Task: estimate the ωB97X-D3(BJ) result for an intermediate minimum on the potential energy surface for the gas-phase ligand exchange ReF6 + BH3 → ReHF5 + BH2F (doublet, old and new bonds both present).
Answer: Re–F distance (bond broken in the reaction) 2.11 Å, bond order (Mayer) of the Re–F bond broken on going from reactants to products 0.41, B–H distance (bond broken in the reaction) 1.37 Å, bond order (Mayer) of the B–H bond broken on going from reactants to products 0.39, r(Re–H) for the bond made in the reaction 1.76 Å and bond order (Mayer) of the Re–H bond formed on going from reactants to products 0.56

Q: What does ωB97X-D3(BJ) give for the transition state for the gas-phase protolysis reaction ReF6 + HCOOH → Re(HCOO)F5 + HF (on the doublet surface)?
A: The breaking Re–F bond length is 2.57 Å, the Mayer bond index of the breaking Re···F bond is 0.21, the breaking H–O bond length is 1.56 Å, the Mayer bond index of the breaking H···O bond is 0.14, the bond-forming Re···O distance is 1.95 Å and the MBO of the forming Re–O bond is 0.93.